DFT results

ZrSnSe4 (P2/m) | r2SCAN+D3(BJ) | N(E) within ~0.4 eV of E_F: 0.228 states/eV per atom | highest Gamma-point phonon wavenumber of the calculated cell: 250.3 1/cm | mixing energy relative to SnSe2 and ZrSe2 in the R-3m structure: 59.00 meV atom⁻¹
SeSnTe7Zr3 (Pm, no. 6) | rVV10 | N(E) within ~0.4 eV of E_F: 0.365 states/eV per atom | polycrystalline shear modulus in the Voigt-Reuss-Hill approximation: 14.26 GPa | VRH Young's modulus: 36.67 GPa | Voigt-Reuss-Hill Poisson ratio ν_VRH: 0.286
BaHfP2Rh (F222, no. 22) | DFT-r2SCAN | N(E) within ~0.4 eV of E_F: 0.382 states/eV per atom | highest Gamma-point phonon wavenumber of the calculated cell: 350.3 1/cm
CCa2La4NSn2 (I4/mmm, no. 139) | DFT-PBEsol | N(E) within ~0.4 eV of E_F: 0.350 states/eV per atom | polycrystalline shear modulus in the Voigt-Reuss-Hill approximation: 47.07 GPa | VRH Young's modulus: 114.7 GPa | highest Gamma-point phonon wavenumber of the calculated cell: 400.4 1/cm | Voigt-Reuss-Hill Poisson ratio ν_VRH: 0.218 | longitudinal sound speed in the polycrystalline material: 4.732 km s⁻¹
Rh2FeGa (P4/mmm) | DFT-HSE06 | N(E) within ~0.4 eV of E_F: 0.259 states/eV per atom | spin polarization ratio near the Fermi energy: -13.91 % | highest Gamma-point phonon wavenumber of the calculated cell: 276.4 1/cm | maximum spin magnetic moment on a single atom: 3.670 Bohr magnetons
MoNbS4 (Pm, no. 6) | rVV10 | N(E) within ~0.4 eV of E_F: 0.560 states/eV per atom | highest Gamma-point phonon wavenumber of the calculated cell: 374.9 1/cm
antiperovskite CSc3Sn | DFT (LDA) | N(E) within ~0.4 eV of E_F: 0.444 states/eV per atom
AlB8Hf2Ta (P6/mmm, no. 191) | AM05 | N(E) within ~0.4 eV of E_F: 0.170 states/eV per atom
La2SbO2 (I4/mmm) | DFT-PBEsol | N(E) within ~0.4 eV of E_F: 0.184 states/eV per atom | highest Gamma-point phonon wavenumber of the calculated cell: 528.1 1/cm
Au2Ge3Pd2SiSr2 (C2, no. 5) | r2SCAN+SOC | N(E) within ~0.4 eV of E_F: 0.421 states/eV per atom | mixing energy relative to SrPdAuSi2 and SrPdAuGe2 in the I-4m2 structure: -3.771 meV atom⁻¹
HfS3Te3TiZr (P1, no. 1) | SCAN+rVV10 | N(E) within ~0.4 eV of E_F: 0.207 states/eV per atom | mixing energy relative to HfZrTiS6 and HfZrTiTe6 in the R3 structure: 13.21 meV atom⁻¹
Ca2Ru2GaSi (P4mm) | r2SCAN+rVV10 | N(E) within ~0.4 eV of E_F: 0.540 states/eV per atom
Sc6Ir3Cu2Ag (Immm) | r2SCAN+SOC | N(E) within ~0.4 eV of E_F: 0.541 states/eV per atom
FeIr3 (P4/mmm), +3.6% biaxial strain in the (110) plane | DFT-HSE06 | N(E) within ~0.4 eV of E_F: 0.755 states/eV per atom | highest Gamma-point phonon wavenumber of the calculated cell: 193.0 1/cm | maximum spin magnetic moment on a single atom: 3.740 Bohr magnetons | E_strained − E_unstrained: 64.16 meV atom⁻¹ | mean in-plane stress σ_∥ (positive = tensile): 19.41 GPa
Ag4LaLu3O4 (I4mm, no. 107) | rev-vdW-DF2 | N(E) within ~0.4 eV of E_F: 0.257 states/eV per atom
β-ditantalum nitride | r2SCAN+SOC | N(E) within ~0.4 eV of E_F: 0.344 states/eV per atom
CrIr2 (Fmmm, no. 69) | DFT (LDA) | N(E) within ~0.4 eV of E_F: 0.950 states/eV per atom
Pd5Sn7 (I4mm, no. 107) | DFT-r2SCAN | N(E) within ~0.4 eV of E_F: 0.357 states/eV per atom
BHf2Ni2Rh3Ti (Amm2, no. 38) | LDA (VWN) | N(E) within ~0.4 eV of E_F: 0.487 states/eV per atom
As5SbY3Zr3 (Cm, no. 8) | HSE12 | N(E) within ~0.4 eV of E_F: 0.338 states/eV per atom | mixing energy relative to YZrSb2 and YZrAs2 in the R-3m structure: 16.02 meV atom⁻¹
AsIr2SbTe2 (Pm, no. 6) | rev-vdW-DF2 | N(E) within ~0.4 eV of E_F: 0.114 states/eV per atom
Si9Sn7 (R3m, no. 160), fixed Ge7Si9 cell | DFT-r2SCAN | N(E) within ~0.4 eV of E_F: 0.141 states/eV per atom
Ag2RuSc3 (P4/mmm, no. 123) | DFT-PBEsol | N(E) within ~0.4 eV of E_F: 0.729 states/eV per atom
CoGe4Hf2TiV4 (Amm2, no. 38) | DFT-r2SCAN | N(E) within ~0.4 eV of E_F: 0.678 states/eV per atom